1. Rb2BaPt2(CN)8 [P4/mmm]: G0W0 with spin-orbit coupling calculated band-gap energy 3.70 eV
2. Rb₂Cu₂SnTe₄ [C2/c, monoclinic]: r²SCAN calculated band-gap energy 0.74 eV
3. BaPdIn₃ [I4mm, tetragonal]: r²SCAN+rVV10 calculated band-gap energy 0.00 eV
4. Zn₂Ge₂As₃P [C2, monoclinic]: G0W0 with spin-orbit coupling calculated band-gap energy 1.39 eV
5. PbTi₂O₆ [Pbcn, orthorhombic]: HSE06 calculated band-gap energy 3.29 eV
6. RaW₃O₁₀ [P2₁/c, monoclinic]: r²SCANh calculated band-gap energy 4.15 eV
7. BaSr₂(PO₄)₂ [R-3m, rhombohedral]: HSE06 calculated band-gap energy 7.33 eV
8. BaSn₃O₄ [P-62c, hexagonal]: HSE06 calculated band-gap energy 2.56 eV